Compound, System, Theory, Remark, "lg(k/s⁻¹), adsorbed state → TS, at 100 °C", "lg(k/s⁻¹), adsorbed state → TS, at 200 °C", "lg(k/s⁻¹), adsorbed state → TS, at 300 °C", "lg(k/s⁻¹), adsorbed state → TS, at 400 °C"
"hydroxylated monoclinic HfO2(-111), with 2.3 terminal OH and 2.3 bridging OH per nm²", "reaction O-H* + Ta(NtBu)(NEt2)3 → O-Ta(NtBu)(NEt2)2* + HNEt2 (first ligand exchange), 1.31 nm² cell", transition-state theory on ωB97M-V//r2SCAN+rVV10, r2SCAN+rVV10 missed its lab check on barriers; the products lie above the transition state, 8.9, 9.6, 10.0, 10.3